Simulation summary

At the GGA-PBEsol level, the close-packed B-type step (triangular microfacet) on the (111) surface of CoSi2 (CaF2 structure, single-trilayer step on unreconstructed (331) vicinal, complete Si/Co/Si terraces of width 7.6 Å, next-to-lowest-energy PBEsol edge termination at the center of the chemical potential window, 4-coordinate Si as its least coordinated site, 1 additional Si per edge repeat compared with bulk plus terraces) shows a decrease in step formation energy per step period upon structural relaxation of 0 meV, a total coordination deficit per step period relative to the terraces (r_cut = 2.76 Å) of 3.33, a step-edge repeat length of 3.76 Å and a h_step of 3.07 Å.

At the GGA-PBEsol level, the open step along [11-2] on the N-terminated (111) surface of TiN (Fm-3m, cubic) (unreconstructed single-layer step, from vicinal (375) with terrace width 7.4 Å, most stable edge termination in PBEsol at midpoint chemical potentials, its lowest-coordinated atom being 3-fold coordinated N, deficient by 1 N per period relative to the bulk and terraces) shows a decrease in step formation energy per step period upon structural relaxation of -2404 meV, a total coordination deficit per step period relative to the terraces (r_cut = 2.53 Å) of 0.0, a step-edge repeat length of 5.16 Å and a h_step of 2.43 Å.

At the GGA-PBEsol level, the surface step with line direction [011] on the (100) plane of Ir (Fm-3m, cubic) (obtained from the unreconstructed stepped (11 -1 1) surface with single-layer steps and 14.9 Å terraces) shows a decrease in step formation energy per step period upon structural relaxation of 93 meV, a total coordination deficit per step period relative to the terraces (r_cut = 3.25 Å) of 1, a step-edge repeat length of 2.71 Å and a h_step of 1.92 Å.

At the GGA-PBEsol level, the close-packed A-step edge (square microfacet) on the (111) face of Cu (Fm-3m, cubic) (obtained from the unreconstructed stepped (223) surface with single-layer steps and 10.2 Å terraces) shows a decrease in step formation energy per step period upon structural relaxation of 46 meV, a total coordination deficit per step period relative to the terraces (r_cut = 3.03 Å) of 2, a step-edge repeat length of 2.52 Å and a h_step of 2.06 Å.

According to GGA-PBEsol, the surface step with line direction [011] on the (100) plane of Pb (Fm-3m, cubic) (obtained from the unreconstructed stepped (9 -1 1) surface with single-layer steps and 15.7 Å terraces) has a decrease in step formation energy per step period upon structural relaxation of 35 meV, a total coordination deficit per step period relative to the terraces (r_cut = 4.18 Å) of 1, a step-edge repeat length of 3.49 Å and a h_step of 2.46 Å.

At the GGA-PBEsol level, the surface step with line direction [1-10] on the (110) plane of Ta (Im-3m, cubic) (obtained from the unreconstructed stepped (5 5 -2) surface with single-layer steps and 8.2 Å terraces) shows a decrease in step formation energy per step period upon structural relaxation of 433 meV, a total coordination deficit per step period relative to the terraces (r_cut = 3.41 Å) of 4, a step-edge repeat length of 4.64 Å and a h_step of 2.32 Å.

According to GGA-PBEsol, the open step along [1-100] on the (0001) surface of Ru (P63/mmc) (unreconstructed, one layer high, from the vicinal (11-26) surface with terraces 4.0 Å wide, mean of two alternating steps) has a decrease in step formation energy per step period upon structural relaxation of 188 meV, a total coordination deficit per step period relative to the terraces (r_cut = 3.15 Å) of 4, a step-edge repeat length of 4.65 Å and a h_step of 2.12 Å.

At the GGA-PBEsol level, the surface step with line direction [1-10] on the (110) plane of NiAl (Pm-3m, cubic) (unreconstructed single-layer step, vicinal (5 5 -1) surface, terrace width 14.3 Å, most stable edge termination in PBEsol at mid-range chemical potentials, lowest-coordinated atom 7-fold Al, excess of 0.5 Al atoms per period relative to bulk plus terraces) shows a decrease in step formation energy per step period upon structural relaxation of 44 meV, a total coordination deficit per step period relative to the terraces (r_cut = 2.98 Å) of 4, a step-edge repeat length of 4.05 Å and a h_step of 2.02 Å.

According to GGA-PBEsol, the step along [001] on the (110) surface of Mo (Im-3m) (unreconstructed, one layer high, from the vicinal (320) surface with terraces 11.1 Å wide) has a decrease in step formation energy per step period upon structural relaxation of 224 meV, a total coordination deficit per step period relative to the terraces (r_cut = 3.25 Å) of 2, a step-edge repeat length of 3.13 Å and a h_step of 2.21 Å.

At the GGA-PBEsol level, the surface step with line direction [011] on the (100) plane of Al (Fm-3m, cubic) (obtained from the unreconstructed stepped (3 -1 1) surface with single-layer steps and 4.3 Å terraces) shows a decrease in step formation energy per step period upon structural relaxation of 22 meV, a total coordination deficit per step period relative to the terraces (r_cut = 3.41 Å) of 1, a step-edge repeat length of 2.84 Å and a h_step of 2.01 Å.

At the GGA-PBEsol level, the step along [010] on the Al-ended (100) surface of RuAl (Pm-3m) (unreconstructed, one layer high, from the vicinal (301) surface with terraces 8.9 Å wide, lowest-energy edge termination in PBEsol at midway chemical potentials, whose least coordinated atom is Al with 6 neighbours, with 0.5 more Al atoms per period than the crystal and its terraces would have) shows a decrease in step formation energy per step period upon structural relaxation of -114 meV, a total coordination deficit per step period relative to the terraces (r_cut = 3.09 Å) of 6, a step-edge repeat length of 2.98 Å and a h_step of 2.98 Å.